r2SCAN run on Ti2CoAl3 (space group R-3m, rhombohedral), (02-21) facet finished: surface energy = 1.8 J/m²
r2SCAN run on Zr4AlC2 (space group P63/mmc), (0001) surface finished: surface energy = 1.7 J/m²
r2SCAN run on Ga32As7P24Cl (space group P-43m, cubic), (221) facet finished: surface energy = 0.9 J/m²
r²SCAN+rVV10 run on MgZnP2Se6 (space group P21, monoclinic), (010) facet finished: surface energy = 0.1 J/m²
r2SCAN run on GdRu2Si (space group Cmcm, orthorhombic), (110) facet finished: surface energy = 1.8 J/m²
PBEsol run on Zr2PdPt6Au (space group C2/m, monoclinic), (001) facet finished: surface energy = 1.3 J/m²
r2SCAN run on SrZnO2 (space group Pnma, orthorhombic), (101) facet finished: surface energy = 0.9 J/m²
r2SCAN run on Sc4HfN5 (space group I4/mmm, tetragonal), (112) facet finished: surface energy = 1.8 J/m²
r²SCAN+rVV10 run on CoZn3 (space group I4/mmm, tetragonal), (112) facet finished: surface energy = 1.8 J/m²
r2SCAN run on AuAlTe2 (space group I-42d, tetragonal), (101) facet finished: surface energy = 0.2 J/m²
r2SCAN run on VNi12CuZn2 (space group P4/mmm, tetragonal), (001) facet finished: surface energy = 2.4 J/m²
r2SCAN run on Cu3SbTe (space group P4/nmm, tetragonal), (001) facet finished: surface energy = 0.1 J/m²
r²SCAN+rVV10 run on Ca5Pb6Bi4Te18 (space group C2/m), (001) surface finished: surface energy = 0.2 J/m²
r2SCAN run on Na2BeSiSe4 (space group C2, monoclinic), (110) facet finished: surface energy = 0.3 J/m²
r²SCAN+rVV10 run on In2Ta3S6 (space group P-62m, hexagonal), (0001) facet finished: surface energy = 0.2 J/m²
r2SCAN run on Sc4Hf3ZrFe16 (space group Cmm2, orthorhombic), (100) facet finished: surface energy = 2.3 J/m²
r2SCAN run on Y2RhAs2 (space group P63/mmc), (10-14) surface finished: surface energy = 1.0 J/m²
r2SCAN run on PdAu2O4 (space group Fddd), (012) surface (remark: may be polar) finished: surface energy = 0.9 J/m²
r2SCAN run on LiTa4Os5 (space group C2/m, monoclinic), (31-1) facet finished: surface energy = 3.1 J/m²
PBEsol run on Pd8InB (space group P3m1, trigonal), (0001) facet finished: surface energy = 1.4 J/m²
r2SCAN run on B2AsP (space group Pna21, orthorhombic), (120) facet finished: surface energy = 1.4 J/m²
r2SCAN run on MgZn2Se3 (space group Cmc21, orthorhombic), (100) facet finished: surface energy = 0.4 J/m²
r2SCAN run on SrY4Si3O13 (space group P63, hexagonal), (10-11) facet finished: surface energy = 1.4 J/m²
r²SCAN+rVV10 run on EuBi6Ge5Te15 (space group P31m), (10-10) surface finished: surface energy = 0.5 J/m²
r2SCAN run on Ni7CuSi16 (space group Fm-3m, cubic), (111) facet, spin polarization neglected finished: surface energy = 1.1 J/m²
r²SCAN+rVV10 run on Bi2B3Br3 (space group P1), (122) surface finished: surface energy = 0.2 J/m²
r²SCAN+U+rVV10 run on Ca2Ni3O8 (space group C2/m, monoclinic), (201) facet, spin polarization neglected finished: surface energy = 1.8 J/m²
r2SCAN run on Hf4Ga3 (space group I-43d, cubic), (321) facet finished: surface energy = 1.9 J/m²
r2SCAN run on YPd2 (space group Fd-3m), (210) surface finished: surface energy = 1.4 J/m²
r²SCAN+rVV10 run on Cs8TlPb8Br23 (space group Cm, monoclinic), (100) facet (remark: perhaps lowered by a distortion) finished: surface energy = 0.2 J/m²
r2SCAN run on SrCaZrTiN4 (space group P4mm, tetragonal), (100) facet finished: surface energy = 1.2 J/m²
r2SCAN run on PdRhTe2 (space group P-3m1, trigonal), (01-12) facet finished: surface energy = 0.5 J/m²